ZrMnGe2 (Pbam)
functional: DFT-r2SCAN
stiffness matrix element C<sub>11</sub>: 186 GPa
stiffness matrix element C<sub>12</sub>: 7.0 GPa
stiffness matrix element C<sub>13</sub>: 68.1 GPa
stiffness matrix element C<sub>22</sub>: 154 GPa
stiffness matrix element C<sub>23</sub>: 65.5 GPa
stiffness matrix element C<sub>33</sub>: 249 GPa

Ag12ZnAl3 (P4/mmm)
functional: DFT-r2SCAN
heat of formation: 0.0 eV atom⁻¹